Calculations on a Ga atom (bonded to 4 O; 3.99 Å from the defect) at an O vacancy (charge 0; the missing O was bonded to 1 In, 1 Ga and 1 Zn; nearest metals Ga at 1.5 Å, In at 1.9 Å, Zn at 3.0 Å, Zn at 3.4 Å and Zn at 3.7 Å) in low-density a-InGaZnO4 (ρ = 5.24 g/cm³) with r2SCAN meta-GGA (remark: not checked against measurements; a learned potential made the glass; with the core hole its sign may differ) yield an initial-state Ga 1s core-level binding energy shift relative to the Ga average in the defect-free film of -0.07 eV and an initial-state Ga 1s core-level binding energy shift relative to the same atom in the defect-free structure of -0.07 eV. With r2SCAN with HSE06 band edges, we obtain for Ge on Si's site in HfSiO4 [I41/amd] (remark: such peaks were too low in GaN) a peak photon energy emitted if hole capture by the -2 charge state is radiative of 4.08 eV. Calculations on an O atom (bonded to C, and to 3 Co of the surface; accepting an H bond from O) of intact adsorbed acetylacetone (enol) on bare Co(0001) (coverage 1.19 per nm²) with r2SCAN on r2SCAN+rVV10 geometries yield a Bader charge on O in the ground state of -1.16 e, a QTAIM charge of O in the presence of the core hole, including the hole's charge of -0.76 e and an increase in the adsorbate's Bader electron population with the core hole (an overestimate of the charge transfer) of 0.73. Calculations on H-decorated O vacancy near the interface of amorphous HfO2 on amorphous InGaZn4O7 (1.8 Å into the amorphous InGaZn4O7 from interface 1) with r2SCAN meta-GGA (remark: one site in one model; a lower structure may be missing; the passivant doesn't stay bonded at the defect; not checked against measurements) yield a passivation reaction energy referenced to H2 molecules, with the Fermi level at mid-gap of amorphous InGaZn4O7 (negative = exothermic) of -1.29 eV. With RPBE, we obtain for the Mg-doped (10-11)[1-210] symmetric tilt grain boundary in hcp Ru (1.52 solute atoms per nm²) (remark: the same calculation in r2SCAN missed its lab check) a most negative segregation energy among the sites, from the most stable site in bulk Ru (negative = attractive) of -0.30 eV. Calculations on Ni-substituted m-phase Hf0.5Zr0.5O2 (P21/c) with a Ni cation fraction of 9.38% and a compensating O-vacancy fraction of 4.69% (stress-free, one quasi-random Zr15Hf14Ni3O61 cell) with DFT (PBEsol) (remark: not checked against measurements) yield a min(apc, bpc, cpc) of 5.121 Å, an intermediate pseudocubic lattice parameter of 5.154 Å and a largest pseudocubic lattice parameter of 5.291 Å. Calculations on the band of the Si-Si stretch of SiH3 bonded to Si (mixed with the motion of the slab's own bonds; one mode per cell) at the reacting site after the step Si2H6(g) → SiH3* + SiH3* (at neighbouring atoms of two dimers in one row (bare Si and bare Ge)) on otherwise H-passivated Si(001)-(2×1) surface (2.4 nm² cell) with r2SCAN+rVV10 (remark: the product may have lower forms; less sure, as it couples to atoms that were held) yield an ω_harm of 463 cm^-1 and a harmonic vibrational frequency upon H-to-D isotopic substitution of 453 cm^-1. With DFT-LDA, we obtain for Li-In co-doped wurtzite ZnO with 4.17% Li and 4.17% In on the cation sites (stress-free, one quasi-random Zn44Li2In2O48 cell, single domain) (remark: not checked against measurements) a stiffness matrix element C11 of 208 GPa, a stiffness matrix element C12 of 129 GPa, a stiffness matrix element C13 of 115 GPa, a stiffness matrix element C33 of 218 GPa and a stiffness matrix element C44 of 36 GPa. Calculations on gaseous BEtCl⁺ (singlet, cation of: chloro(ethyl)boron) with ωB97X-D3(BJ) yield a Hirshfeld charge of the boron atom of 0.45 e, a Hirshfeld charge on the ethyl group of 0.28 e and a Hirshfeld charge of the chlorine atom of 0.27 e. Calculations on the etch step (*O)GeF3 + HCl(g) → *OH + GeClF3(g) (HCl breaking the last Ge-O back bond; once the site has reacted with 2 HF; Ge in place of the reacting Si atom; the site also has a dative bond to *OH) on hydroxylated α-cristobalite SiO2(101) (4.9 OH/nm², single silanols) (1.63 nm² cell) with transition-state theory on HSE06-D3(BJ)//r2SCAN+rVV10 with a CCSD(T) cluster correction (remark: r2SCAN+rVV10 missed its lab check on barriers) yield a log₁₀ of the barrier-crossing rate (s⁻¹ per free site) from the gas phase at 25 °C and 1 Torr of -12.5, a log₁₀ of the barrier-crossing rate (s⁻¹ per free site) from the gas phase at 250 °C and 1 Torr of -6.1, a log₁₀ of the barrier-crossing rate (s⁻¹ per free site) from the gas phase at 600 °C and 1 Torr of -2.5, a decadic logarithm of the barrier-crossing rate constant in s⁻¹ from the adsorbed state at 25 °C of -8.9, a decadic logarithm of the barrier-crossing rate constant in s⁻¹ from the adsorbed state at 250 °C of 0.1 and a decadic logarithm of the barrier-crossing rate constant in s⁻¹ from the adsorbed state at 600 °C of 4.9. With r2SCAN-D4//ωB97X-D3(BJ), we obtain for the dipolar dissociation (DD) channel e⁻ + AsOCl3 → O⁻ + [AsCl3]⁺ + e⁻ (gas phase) (remark: not checked against measurements) a thermochemical threshold at 0 K of 11.79 eV. Calculations on gaseous InH2(OSiMe3) (name: dihydrido(trimethylsiloxo)indium) with CCSD(T)//ωB97X-D3(BJ) (remark: not checked against measurements) yield a vertical ionization energy of 9.82 eV, an adiabatic ionization energy of 8.74 eV, an EA (vertical) of 0.25 eV, an EA_ad of 0.90 eV and an anion vertical detachment energy of 1.84 eV.